* hydroxyl-covered wurtzite-type ZnO(0001) bearing 5.6 bridge-bonded OH groups per square nanometer, surface Zn atom (bonded to 4 O; 1.3 Å below the adsorbate-free surface's top heavy atom) beside intact adsorbed SiMe3(NMe2), surface concentration Γ = 0.92 nm⁻²: r²SCAN ΔSCF on r²SCAN+rVV10 geometries (remark: its lab check passed, but had no case like this; the slab has an unscreened polarization field; the slab's own field lowers the top's lines by roughly 0.2 eV against the substrate's; a bond of the surface opens) zinc 2p3/2 core-electron binding energy shift (ΔCEBE) from the same level in the substrate 0.27 eV, initial-state contribution to the substrate-referenced zinc 2p3/2 binding-energy shift 0.11 eV